Computed values

InGaZnO4 in a low-density amorphous state at 5.53 g/cm³, O atom (bonded to 3 Ga; 2.94 Å from the defect) at an O vacancy (charge 0; the missing O was bonded to 3 In and 1 Ga; nearest metals In at 1.5 Å, Ga at 1.8 Å, In at 2.6 Å, In at 2.7 Å and Ga at 3.2 Å) by r²SCAN (remark: such values missed their lab check; a learned potential made the glass; includes a lasting rearrangement of the glass) → quadrupole coupling C_Q of ¹⁷O 6.07 MHz, field-gradient asymmetry η 0.46